{"compound": "step in which adsorbed cyclo[C(CHCH2)CHCHCHCH] gives up H to the mixed Ni/Si-terminated NiSi(010) surface (axes b < a < c), leaving cyclo[C(CHCH)CHCHCHCH]*", "method": "rev-vdW-DF2", "remark": "this method missed its lab check", "activation energy (Ea) relative to the adsorbed reactant state [eV]": 1.72}
{"compound": "rhombohedral perovskite lanthanum aluminium oxide", "system": "point defect Cu_{Al}, spin magnetic moments of 2 and 1 μB in charge states 0 and -1, respectively", "method": "DD-r2SCAN", "generalized coordinate change ΔQ, charge states 0/-1 [amu^½ Å]": 2.06, "maximum atomic displacement between charge states 0 and -1 [Å]": 0.11}
{"compound": "F-43m GaSb containing 5.5×10²⁰ cm⁻³ of Zn_Ga defects (3.12% of Ga sites)", "system": "ordered doping with neutral centers, lattice parameters constrained to undoped r2SCAN+rVV10 values, excluding spin-orbit coupling", "method": "LAK on r2SCAN geometries", "remark": "the same calculation in HSE06 missed its lab check", "calculated doping-induced band gap change between the host-like band edges [eV]": -0.010}
{"compound": "amorphous indium gallium zinc oxide with an atomic ratio of In:Ga:Zn = 2:3:1", "system": "O atom (bonded to 4 In; 3.68 Å from the defect) at interstitial H (charge -1; as a hydroxyl; nearest metals In at 2.3 Å, Ga at 2.5 Å, Ga at 2.6 Å, Ga at 2.7 Å and Zn at 3.0 Å)", "method": "LAK on r2SCAN geometries", "remark": "such values missed their lab check; a learned potential made the glass; metals trap two of the electrons, and in HSE06 such forms are almost never as stable as charge +1; includes a lasting rearrangement of the glass", "¹⁷O C_Q [MHz]": -1.79}
{"compound": "shorted metal-ferroelectric-metal structure of Pca2_1 ZrO2(001) with W(110) as top and bottom electrodes", "system": "8 cation planes thick, bcc W strained to fit the film, abrupt single-domain model, polarization counted from cubic fluorite, polarized from bottom to top, with one O moved from the film's outermost layer into the electrode at the top interface, one per 80 Å², neutral cell, planes counted from the interface that the polarization points away from", "method": "r2SCAN+rVV10", "remark": "not checked against measurements", "out-of-plane polar off-centering of cations relative to anions in cation plane 2 [Å]": 0.27, "out-of-plane polar off-centering of cations relative to anions in cation plane 3 [Å]": 0.29, "out-of-plane polar off-centering of cations relative to anions in cation plane 4 [Å]": 0.29, "out-of-plane polar off-centering of cations relative to anions in cation plane 5 [Å]": 0.29, "out-of-plane polar off-centering of cations relative to anions in cation plane 6 [Å]": 0.30, "out-of-plane polar off-centering of cations relative to anions in cation plane 7 [Å]": 0.30}
{"compound": "amorphous indium gallium zinc oxide with an atomic ratio of In:Ga:Zn = 1:4:1", "system": "Ga atom (bonded to 5 O; 2.85 Å from the defect) at interstitial H (charge -1; as H on metal; nearest metals Ga at 1.6 Å, Zn at 1.8 Å, Ga at 2.8 Å, Ga at 2.9 Å and In at 3.1 Å)", "method": "DFT-r2SCAN", "remark": "such values missed their lab check; a learned potential made the glass; usually not the lowest form at this charge; includes a lasting rearrangement of the glass", "NQCC C_Q for Ga-71 [MHz]": 24.2, "asymmetry ηQ of the quadrupole coupling tensor": 0.40}
{"compound": "otherwise clean (110)-oriented GaAs surface", "system": "reaction CH3* + H* → CH4(g) (recombinative desorption) at two bonded surface atoms (Ga-CH3 and Bi-H), 1.35 nm² surface cell", "method": "HSE06-D3(BJ)//r2SCAN+rVV10", "remark": "r2SCAN+rVV10 missed its lab check on barriers", "forward reaction barrier, Ea,fwd [eV]": 0.95, "barrier for the back reaction of the adsorbed products [eV]": 1.90}
{"compound": "Ge/Ti co-substituted Pca2₁ ZrO2 (Ge on 6.25% of cation sites, Ti on 6.25% of cation sites)", "system": "σ = 0, Zr28Ge2Ti2O64 SQS (one configuration), monodomain, direction 1 = longest axis, direction 3 = +P defined from the fluorite structure", "method": "DFT-r2SCAN", "remark": "not checked against measurements; the polar phase is strongly distorted", "stiffness coefficient C44 [GPa]": 67, "stiffness coefficient C55 [GPa]": 25, "stiffness coefficient C66 [GPa]": 73}
{"compound": "O3 adsorbed on α-cristobalite SiO2(101) with 4.9 Si-H per nm²", "system": "coverage 0.61 per nm², intact", "method": "r2SCAN+rVV10", "remark": "at best metastable, as a reacted form is lower in r2SCAN+rVV10", "minimum nonbonded O(ads)···O(surf) distance [Å]": 2.87, "largest change in O-O bond length on adsorption [Å]": 0.003}
{"compound": "zinc-blende cadmium(II) telluride", "space_group": "F-43m", "system": "point defect V_{Cd}, most favourable atomic arrangement for each defect charge", "method": "DD-r2SCAN", "remark": "not checked against measurements", "minimum principal component of the elastic dipole tensor for q = 0 (positive = expansive) [eV]": -5.1, "median of the three elastic dipole tensor eigenvalues for the defect with charge 0 (positive when the crystal tends to expand) [eV]": -1.3, "largest principal value of the elastic dipole tensor in charge state 0 (positive for lattice expansion) [eV]": 0.4}
{"compound": "Hf0.5Zr0.5O2 with the monoclinic P21/c structure and dual cation substitution by Sr (6.25%) and Nb (12.5%)", "system": "0 GPa, Hf13Zr13Nb4Sr2O64 quasirandom supercell, single configuration", "method": "DFT-PBEsol", "remark": "not checked against measurements", "E − E_Pca2_1 [meV per formula unit]": -65.3}
{"compound": "single interstitial Na atom in a-Ru50Zr50", "system": "inserted into the largest voids, then relaxed, average over sites", "method": "DFT-r2SCAN", "remark": "this method missed its lab check; a learned potential made the glass; single hops understate the barrier to diffusion", "smallest single-jump activation barrier [eV]": 1.42}
{"compound": "interstitial-type O defect near the interface of a monoclinic HfO2(001) layer on non-crystalline SiO2", "system": "5.1 Å into the monoclinic HfO2 from interface 2, bonded to 3 Hf + 1 O at charge +2, bonded to 3 Hf at charge -2", "method": "TASK", "remark": "one site in one model; the defect moves or rebonds away from this site; the same calculation in HSE06 missed its lab check", "E(0/-2) − Ev, m-HfO2 [eV]": 1.09}
{"compound": "Ba:Hf0.5Zr0.5O2 in the antipolar Pbca phase, 6.25 cation% Ba, with compensating V_O on 3.12% of O sites", "system": "epitaxially strained to the (111) plane of the polar phase at 0% biaxial strain, in its own lowest-energy orientation, single Hf15Zr15Ba2O62 SQS", "method": "DFT (LDA)", "remark": "not checked against measurements", "smallest pseudocubic lattice constant [Å]": 4.968, "second-longest pseudocubic lattice parameter [Å]": 5.079, "max(apc, bpc, cpc) [Å]": 5.243}
{"compound": "atomic Cl adsorbate on Si-terminated PtSi(011), indexed with b < a < c, with a preadsorbed Si density of 15.8 per nm²", "system": "surface cell area 1.58 nm²", "method": "rev-vdW-DF2", "remark": "the surface itself rearranges; the layer rearranges into a lower form than its reference; the search may have missed a lower arrangement of the layer", "shortest adsorbate-to-substrate Cl–Si bond distance [Å]": 2.08}
{"compound": "o-Hf0.5Zr0.5O2(100)/a-SiO2 heterostructure", "system": "O atom (bonded to 1 Si at 1.58 Å and 1 Hf at 2.07 Å with an angle of 97°; 4.7 Å from the defect's centre; 0.5 Å into the amorphous SiO2 from the interface) at an O vacancy (charge -2; 3.0 Å into the orthorhombic Hf0.5Zr0.5O2 from the interface) in a stack", "method": "HSE06 ΔSCF", "remark": "atoms' shifts narrowly missed their lab check; one small model of the interface; the alloy is an ordered stand-in", "O 1s core-level shift relative to the same atom in the defect-free structure [eV]": -0.33}
{"compound": "alpha-aluminum(III) oxide", "system": "F_{O}–La_{Al}, charge 0, spin 1/2, about C1 symmetry, nucleus: O with 4 Al at 1.87 to 2.01 Å, 2.01 Å from the atom with the most spin", "method": "DD-PBE0 on HSE06 geometries", "remark": "this charge is never the stable one", "a_iso(¹⁷O) [MHz]": -45.2, "¹⁷O anisotropic HFCC A_aniso (A∥ = A_iso + 2A_aniso) [MHz]": -4.48, "CQ(¹⁷O) [MHz]": 2.32, "atomic spin population (Voronoi partitioning) [electrons]": 0.033}
{"compound": "zinc-blende gallium monoarsenide", "system": "C_{As}–Ga_{As}, charge 0, spin 1/2, about Cs symmetry, nucleus: Ga with 1 Ga at 2.38 Å and 3 As at 2.45 to 2.47 Å, 2.38 Å from the atom with the most spin", "method": "r2SCAN on HSE06 geometries", "remark": "probably depends on the cell's size", "atomic spin population (Voronoi partitioning) [electrons]": -0.002}
{"compound": "amorphous In-Zn oxide (In:Zn = 1:5)", "system": "O atom (bonded to 2 In and 2 Zn; 2.97 Å from the defect) at an O vacancy holding two H (charge 0; as two H on metals; the missing O was bonded to 4 Zn; nearest metals Zn at 1.7 Å, Zn at 2.0 Å, Zn at 2.1 Å, Zn at 2.6 Å and In at 3.1 Å)", "method": "HSE06 on r2SCAN geometries", "remark": "such values missed their lab check; a learned potential made the glass", "¹⁷O C_Q [MHz]": 2.74}
{"compound": "amorphous In-Ga-Zn oxide (In:Ga:Zn = 3:2:1)", "system": "O atom (bonded to 3 In and 1 Zn; 3.71 Å from the defect) at an O vacancy (charge +2; the missing O was bonded to 2 In, 1 Ga and 1 Zn; nearest metals In at 2.3 Å, In at 2.3 Å, Ga at 2.3 Å, Zn at 2.4 Å and Ga at 3.6 Å)", "method": "DFT-r2SCAN", "remark": "not checked against measurements; a learned potential made the glass; includes a lasting rearrangement of the glass; without the cell's charged background, about 0.2 eV higher per unit of positive charge; with the core hole its sign may differ", "O 1s XPS binding energy shift (initial-state approximation) referenced to the mean of all O sites in the defect-free film [eV]": 0.10, "initial-state O 1s core-level binding energy shift relative to the same atom in the defect-free structure [eV]": 0.21}
{"compound": "4H-carborundum", "system": "Mg_{Si}–O_{i}, 4H polytype, charge +1, spin 1/2, on the quasi-cubic site of Si, about C1 symmetry, nucleus: O with 1 C at 1.31 Å, 1 Si at 1.70 Å and 1 Mg at 1.99 Å, part of the defect, 2.96 Å from the atom with the most spin", "method": "DD-PBE0 on HSE06 geometries", "CQ(¹⁷O) [MHz]": 9.34, "atomic spin population (Voronoi partitioning) [electrons]": 0.000}
{"compound": "m-zirconium(IV) oxide", "system": "Mg_{Zr}–V_{O}, charge -1, spin 1/2, on the O site with 3 Zr at a mean 2.09 Å, about C1 symmetry, nucleus: O with 4 Zr at 2.12 to 2.27 Å, 4.95 Å from the atom with the most spin", "method": "PBEsol on HSE06 geometries", "a_iso(¹⁷O) [MHz]": -6.38, "¹⁷O anisotropic HFCC A_aniso (A∥ = A_iso + 2A_aniso) [MHz]": -1.12, "atomic spin population (Voronoi partitioning) [electrons]": 0.010}
{"compound": "the reaction CH3* → CH2* + H* on Si-terminated TaSi2(10-12) precovered with 7.9 CH3 per nm²", "system": "1.53 nm² cell", "method": "r2SCAN+rVV10//rev-vdW-DF2", "remark": "the same calculation in rev-vdW-DF2 missed its lab check on clean surfaces' barriers; the surface itself rearranges; the layer rearranges into a higher form than its reference, and a lower one may exist; the layer has a lower arrangement that the search missed", "activation energy (Ea) relative to the adsorbed reactant state [eV]": 0.64}
{"compound": "rhodium monosilicide (RhSi)", "space_group": "Pnma", "system": "He bound to the Si vacancy", "method": "RPBE on rescaled r2SCAN geometries", "remark": "not checked against measurements", "log10 of the vacancy-to-host-atom ratio at which half of the helium is trapped at 100 °C": -31.9, "log10 of the vacancy-to-host-atom ratio at which half of the helium is trapped at 400 °C": -18.1, "log10 of the vacancy-to-host-atom ratio at which half of the helium is trapped at 800 °C": -11.8}
{"compound": "a-InGaO (In:Ga = 3:1)", "system": "O atom (bonded to 2 In and 1 Ga; 3.68 Å from the defect) at interstitial H (charge +1; as a hydroxyl; nearest metals In at 2.4 Å, In at 2.4 Å, In at 2.8 Å, In at 2.9 Å and In at 2.9 Å)", "method": "HSE06 on r2SCAN geometries", "remark": "such values missed their lab check; a learned potential made the glass", "¹⁷O C_Q [MHz]": 5.71}
{"compound": "originally bare monoclinic HfO2(-111) on which O has been replaced by 2 Cl at 0.8 per nm²", "system": "recoil ejection of Hf from the surface, Hf given 25.53 eV along the outward surface normal, 5 Hf-O and 2 Hf-Cl bonds to the rest of the surface, Δz = 1.77 Å below the highest atom, 1.31 nm² cell, 0 K, single run", "method": "r2SCAN molecular dynamics", "ΔE_pot(t = 9.94 fs) [eV]": 1.75, "ΔE_pot(t = 21 fs) [eV]": 4.99, "ΔE_pot(t = 33.33 fs) [eV]": 7.36, "ΔE_pot(t = 44.9 fs) [eV]": 9.55, "ΔE_pot(t = 61.12 fs) [eV]": 13.20, "ΔE_pot(t = 80.46 fs) [eV]": 14.67}
{"compound": "a 5-layer stack of MoS2 in AbA BcB CaC AcA CaC stacking", "system": "sites lettered from the bottom, anions in capitals", "method": "optB86b-vdW", "remark": "not checked against measurements; this method probably binds layers somewhat too strongly", "interlayer binding energy per interface [meV/Å²]": 25.29}
{"compound": "hexagonal gallium mononitride", "system": "Ca_{Ga}–P_{N}, total magnetic moment 1 μB for q = +2 and 0 μB for q = +1, metastable configuration at q = +1", "method": "HISS", "remark": "it has rearranged away from the named sites; one charge is never the lowest (negative U); such values missed their lab check", "emission FWHM at 0 K for electron capture in charge state +2 [eV]": 0.42}
{"compound": "RhAl (CsCl prototype), Σ3 (112)[1-10] symmetric tilt grain boundary, Mg on Rh site", "system": "most energetically favourable site, 1 impurity atom per 0.87 nm²", "method": "DFT-r2SCAN", "shortest Mg–Rh interatomic distance involving the solute [Å]": 2.54, "shortest Mg–Al interatomic distance involving the solute [Å]": 2.66, "Bader partial charge of the Mg impurity atom [e]": 1.58, "Voronoi cell volume of the Mg solute [Å^3]": 14.8}
{"compound": "OH on S's site in free-standing monolayer PdS2 (pentagonal)", "method": "DFT-HSE06", "remark": "such values missed their lab check", "(1+/0) defect level above the top of the valence band [eV]": 0.31, "(1+/0) defect level below the bottom of the conduction band [eV]": 1.87, "ε(+1/0) vs. vacuum [eV]": -5.89, "(0/1−) defect level above the top of the valence band [eV]": 1.38, "(0/1−) defect level below the bottom of the conduction band [eV]": 0.81, "ε(0/-1) vs. vacuum [eV]": -4.82}
{"compound": "co-substituted antipolar Pbca-ZrO2 with La at a cation fraction of 6.25% and F at an anion fraction of 3.12%", "system": "0 GPa, Zr30La2O62F2 quasirandom supercell, single configuration", "method": "HSE06 on r2SCAN+rVV10 geometries", "remark": "not checked against measurements", "highest occupied level relative to that of the polar Pca2_1 phase, aligned at the anions [eV]": -0.02, "lowest unoccupied level relative to that of the polar Pca21 phase, aligned at the anions [eV]": -0.20}
{"compound": "the reaction Ti(CH3)Cl3* → Ti(CH2)Cl3* + H* on Al-terminated γ-TiAl(110) precovered with 6.6 C2H5 per nm²", "system": "1.37 nm² cell", "method": "rev-vdW-DF2", "remark": "the surface itself rearranges; the layer rearranges into a higher form than its reference, and a lower one may exist; may include a further rebuilding of the surface", "TS C···H distance (bond cleavage) [Å]": 2.14, "transition-state imaginary-mode wavenumber with immobile slab atoms, sign dropped [cm^-1]": 127, "net atomic Bader charges summed over the adsorbate in the transition state [e]": -0.94, "zero-point energy contribution to the forward activation barrier [eV]": -0.16}